First-principles data

formula & symmetry & theory & E$_f$ [eV per atom] & expt. \\
\hline
lithium lanthanum copper oxide (LiLa$_4$CuO$_8$) & Cmmm, No. 65 & hybrid DFT (HSE06) & -2.8 & - \\
Au$_2$S (digold sulfide) & Pn$\bar{3}$m, No. 224 & r2SCAN+rVV10 & 0.0 & - \\
lithium calcium arsenide (LiCaAs) & P4/nmm, No. 129 & r2SCAN+rVV10 & -1.2 & - \\
Mg-Hg-Pb compound Mg$_3$Hg$_4$Pb & Im$\bar{3}$m, No. 229 & DFT (r2SCAN) & -0.1 & - \\
ScBr$_3$Cl$_2$O$_4$ & C2, No. 5 & DFT (r2SCAN) & -0.7 & - \\
antifluorite K2O & Fm-3m & r2SCAN+rVV10 & -1.2 & formation enthalpy = -363 kJ/mol (cubic) \\
alpha-FASI & Amm2, No. 38 & r2SCAN+rVV10 & -0.4 & - \\
RbSbCl$_3$F & P2$_1$/m, No. 11 & DFT (r2SCAN) & -1.8 & - \\
V-Tc compound V$_3$Tc$_2$ & P4/mmm, No. 123 & DFT (r2SCAN) & -0.4 & - \\
La4N2S3 & Pnnm & r2SCAN+rVV10 & -2.2 & - \\
lithium aluminum silicide (LiAlSi) & F$\bar{4}$3m, No. 216 & DFT (r2SCAN) & -0.1 & - \\
lithium barium aluminum antimonide (LiBaAlSb$_2$) & I$\bar{4}$m2, No. 119 & DFT (r2SCAN) & -0.8 & - \\
potassium calcium hydride (KCaH$_3$) & Pnma, No. 62 & r2SCAN+rVV10 & -0.5 & - \\
ThPb$_2$Ge$_2$O$_8$ & R$\bar{3}$m, No. 166 & r2SCAN+rVV10 & -2.2 & - \\
lutetium cobalt silicide (LuCo$_2$Si$_2$) & I4/mmm, No. 139 & DFT (r2SCAN) & -0.8 & - \\
YScSi2H2 & Amm2 & DFT (r2SCAN) & -0.7 & - \\
Zn$_4$RbAs$_2$P & P4/mmm, No. 123 & DFT (r2SCAN) & -0.4 & - \\
Ti-Mo compound Ti$_2$Mo & P6/mmm, No. 191 & DFT (r2SCAN) & 0.1 & - \\
Ba$_2$CdB$_2$O$_6$ & C2/m, No. 12 & DFT (r2SCAN) & -2.7 & - \\
beryllium cobalt fluoride (BeCoF$_6$) & R$\bar{3}$, No. 148 & DFT (r2SCAN) & -2.3 & - \\
Sn2SiSF6 & P1 & r2SCAN+rVV10 & -2.5 & - \\
Bi$_2$GeI$_2$ & R$\bar{3}$m, No. 166 & rev-vdW-DF2 & -0.2 & - \\
Ca-Ir-In compound CaIrIn$_4$ & Pmma, No. 51 & DFT (r2SCAN) & -0.5 & - \\
strontium scandium palladium phosphide (Sr$_2$ScPd$_7$P$_3$) & I$\bar{4}$m2, No. 119 & DFT (r2SCAN) & -1.0 & - \\